DFT results

PBEsol on HSE06 geometries gives the O self-interstitial next to a Zr-on-Y substitution in cubic yttria (charge 0, spin 1/2, on the Y site with 6 O at a mean 2.28 Å, about C1 symmetry, nucleus: Y with 6 O at 2.25 to 2.30 Å, 4.15 Å from the atom with the most spin) (remark: this charge is never the stable one; the isotropic part lacks core polarization) an isotropic HFCC of ⁸⁹Y of -3.23 MHz and an anisotropic ⁸⁹Y hyperfine parameter b (A∥ = a + 2b) of -1.77 MHz.